First-principles data

Calculations on a neutral missing ruthenium atom (v_{Ru}) in RuIr7 [Fm-3m] (32-atom host supercell, Ir-rich regime) with PET-OMat-S (machine-learned potential) yield an E_f of 1.28 eV.